Calculated properties

formula  symmetry  theory  result
ScCoGe3  Cmmm  r2SCAN  ε2 at 3 eV excluding the intraband (Drude) term 16; ε2 at 5 eV excluding the intraband (Drude) term 13
La9Sn3N2  P-3m1  r2SCAN  elastic shear modulus 21.5 GPa; E 56.8 GPa; Poisson's ratio σ 0.32; crystal density 6.78 g/cm³; bulk modulus (K) 53.9 GPa; universal anisotropy 1.1
TlNiCl3  P63/mmc  r2SCAN+U  avg. Bader charge (Tl) 0.82 e; avg. Bader charge (Ni) 1.16 e; avg. Bader charge (Cl) -0.66 e
Cs2EuNb6Br18  R-3  r2SCAN+rVV10  opposite-spin valence band edge below the VBM 1.11 eV; energy of the other spin channel's band edge above the conduction band minimum 0.02 eV
Sm3ReO8  P21/c  r2SCAN shifted to the HSE06 gap  589 nm refractive index for polarization 8° off the c-axis 2.44; RI at 589 nm (almost normal to the bc plane) 2.47; index of refraction for b-polarized light (589 nm) 2.49
LaYPSe  R3m  r2SCAN+rVV10  stiffness matrix element C11 144 GPa; stiffness matrix element C12 41.2 GPa; stiffness matrix element C13 60.1 GPa; stiffness matrix element C33 126 GPa; stiffness matrix element C44 67.6 GPa; stiffness matrix element C14 24.4 GPa
La3PtAg2In3  P-62m  r2SCAN  ΔEf -0.7 eV per atom
VTeS2  P2/m  r2SCAN+rVV10  net spin moment 0.2 μB per atom